Calculated properties

- 4L GaSe (AbbA/BccB/CbbC/BccB), site order: bottom to top, uppercase = anion: optB86b-vdW (remark: not checked against measurements; sensitive to the choice of valence shells) areal binding energy per interlayer interface 18.63 meV/Å^2
- amorphous multicomponent oxide with In, Ga and Zn cations in a mole ratio of 2:1:1, O atom (bonded to 4 In; 3.65 Å from the defect) at interstitial H (charge +1; as a hydroxyl; nearest metals Zn at 2.6 Å, In at 2.7 Å, In at 3.0 Å, In at 3.0 Å and In at 3.0 Å): r2SCAN meta-GGA (remark: not checked against measurements; a learned potential made the glass; includes a lasting rearrangement of the glass; without the cell's charged background, about 0.2 eV higher per unit of positive charge; with the core hole its sign may differ) initial-state chemical shift of the O 1s binding energy from its mean in the defect-free film 0.47 eV, initial-state oxygen 1s core-electron binding energy minus that of the same atom without the defect -0.27 eV
- gas-phase ligand exchange Rh(hfac)(CO)2 + Zn(C2H5)2 → Rh(C2H5)(CO)2 + Zn(C2H5)(hfac), hfac: hexafluoroacetylacetonate: transition-state theory with Eckart tunneling on ωB97M-V//ωB97X-D3(BJ) (remark: not checked against measurements) high-pressure-limit log₁₀(reaction efficiency per collision) at 100 °C -8.9, high-pressure-limit log₁₀(reaction efficiency per collision) at 200 °C -8.5, high-pressure-limit log₁₀(reaction efficiency per collision) at 300 °C -8.2, high-pressure-limit log₁₀(reaction efficiency per collision) at 400 °C -8.0
- Al(CH2CHCH2)(CH3) adsorbed on Al-terminated NiAl(100): r²SCAN+rVV10//rev-vdW-DF2 (remark: the same calculation in rev-vdW-DF2 missed its lab check; some starts fell apart, so it may be short-lived) formation energy relative to Al(s), CH<sub>4</sub>(g) and H<sub>2</sub>(g) 2.28 eV
- the reaction Ir(EtCp)(cod)* → Ir(cod)* + (EtCp)* on Ir(211) precovered with 1.1 (EtCp) per nm², 1.82 nm² cell, cod: 1,5-cyclooctadiene: harmonic transition-state theory on optB88-vdW//rev-vdW-DF2 (remark: the same calculation in rev-vdW-DF2 missed its lab check on clean surfaces' barriers; the barrier may be far too high, as the path may not begin at the reactant's lowest pose; the layer rearranges into a higher form than its reference, and a lower one may exist; the search may have missed a lower arrangement of the layer; the path may rise further; any barrier to entering the layer is left out; only an estimate, as no saddle converged; may be too fast, as any rise to the separated fragments isn't counted) decadic logarithm of the reactive sticking coefficient at 300 °C in the absence of blocking by the layer 0.0
- the reaction Pt(CH2CHCH2)2* → Pt(CH2CHCH2)* + CH2CHCH2* on Pt(111): rev-vdW-DF2 (remark: this method puts whole depositions too far uphill) energy change of the surface reaction, each species adsorbed on its own -0.24 eV
- substitutional Re on the Cu site in amorphous Cu<sub>50</sub>Zr<sub>50</sub>, sample mean, one value per site: PBEsol on r²SCAN geometries (remark: not checked against measurements; a learned potential made the glass; only 1 site gave a value; sites were chosen for an easy hop of the host's atom) solute–vacancy binding energy for an adjacent Cu vacancy (positive = attraction) 0.22 eV
- Si substituting for Hf at the (011) twin boundary in monoclinic HfO<sub>2</sub>, q = 0, boundary area per solute 1.13 nm²: HSE06 hybrid DFT (remark: not checked against measurements) energy of the solute at its most stable segregation site minus that on a substitutional site in bulk HfO<sub>2</sub> -2.13 eV
- aqueous oxidation of the Si-B bond of Si(OH)3-BH3⁻ (a cluster model of boron-doped silicon) by HO2⁻, 3 additional explicit water molecules, 1 M etchant, single-step oxidation: DLPNO-CCSD(T)/CBS//B3LYP-D4 plus ωB97M-V/SMD solvation (remark: this method missed its lab check; continuum solvation is poor at so high a charge) free energy of the pre-reaction complex with respect to the isolated reactants at 25 °C 18.5 kJ/mol, TS free energy vs. isolated reactants (Si-O and B-O made, Si-B and O-O broken, with H transfer) at 25 °C 68.8 kJ/mol, Gibbs energy ΔG of the post-reactive complex relative to the reactants at infinite separation (25 °C) -495.4 kJ/mol
- the reactant complex of the gas-phase oxidative addition MoHCp(CO)2 + SiH2Cl2 → MoH2(SiHCl2)Cp(CO)2, singlet: r²SCAN-D4//ωB97X-D3(BJ) (remark: not checked against measurements) H − H(separated reactants) at 298 K -74.7 kJ/mol
- substitutional I at a lattice site 3.4 Å below the ferromagnetic Ni(100) surface: BEEF-vdW on rescaled rev-vdW-DF2 geometries (remark: the same calculation in rev-vdW-DF2 missed its lab check on pure metals) formation energy of substitutional I on the Ni site, with μ_I from gas-phase HI − ½ H<sub>2</sub> and μ_Ni from ferromagnetic bulk Ni 2.24 eV, segregation energy ΔE<sub>seg</sub> referenced to a like site 5.2 Å beneath the surface (negative values favour this site) 0.01 eV
- β-Si<sub>3</sub>N<sub>4</sub>(0001) terminated with 6.0 NH<sub>2</sub> and 6.0 NH groups per nm², reaction N-SiH(NMe2)2* + NH2 → N-SiH(NMe2)(NMeCH2)* + NH3 (hydrogen abstraction by a radical; following N-H* + SiH(NMe2)3 → N-SiH(NMe2)2* + HNMe2; the grafted Si is bonded to one NH of the surface), calculated in a cell of 1.50 square nanometers: rev-vdW-DF2//r²SCAN+rVV10 (remark: not checked against measurements; a lower path may exist) barrier height ΔE‡ referenced to the adsorbed reactant state -0.03 eV, ΔE<sub>TS</sub> (vs. separated reactants) -0.30 eV, reverse barrier height measured from the adsorbed product state 0.72 eV, overall activation energy (maximum energy increase from any state to any later state, including desorption) 0.18 eV
- reaction Cu(hfac)(cod)(g) + 11/2 O3(g) → Cu(s) + cod(g) + 5/4 CF4(g) + 15/4 CO2(g) + 11/2 O2(g) + HF(g), cod: 1,5-cyclooctadiene, hfac: hexafluoroacetylacetonate: RPBE//rev-vdW-DF2 (remark: this method missed its lab check, putting depositions too far uphill) reaction energy without zero-point or thermal corrections -21.44 eV, ΔG at 200 °C with each gas at 1 bar -25.68 eV, ΔG at 300 °C with each gas at 1 bar -26.55 eV, ΔG at 400 °C with each gas at 1 bar -27.41 eV
- sodium interstitial in amorphous W<sub>39</sub>Si<sub>23</sub>N<sub>38</sub>, geometry-optimized from the largest cavities, site average: r2SCAN meta-GGA (remark: a learned potential made the glass) Bader charge of Na at its equilibrium site 0.83 e, atomic volume of Na at its relaxed site from Bader analysis 7.5 Å³, magnetic moment of Na at its equilibrium site 0 μB, first-neighbour distance of the Na atom at its local energy minimum 2.22 Å
- amorphous multicomponent oxide with In, Ga and Zn cations in a mole ratio of 1:3:2, O atom (of a hydroxyl; neighbours Zn at 2.03 Å (which has 4 O), In at 2.22 Å (5 O), Ga at 2.27 Å (5 O); H at 0.975 Å; 0.98 Å from the defect) at interstitial H (charge +1; as a hydroxyl; nearest metals Zn at 2.2 Å, Zn at 2.4 Å, In at 2.6 Å, Zn at 2.6 Å and Ga at 2.9 Å): HSE06 ΔSCF on r²SCAN geometries (remark: a learned potential made the glass; without the cell's charged background, about 0.2 eV higher per unit of positive charge) ΔBE(O 1s) relative to the O mean in the defect-free film 1.08 eV
- W diffusion along the Σ5 (210)[001] symmetric tilt grain boundary in bcc Mo: RPBE (remark: the same calculation in r2SCAN missed its lab check; may depend on the cell's width) E<sub>seg</sub> relative to the most stable bulk Mo site (negative = bound) -0.01 eV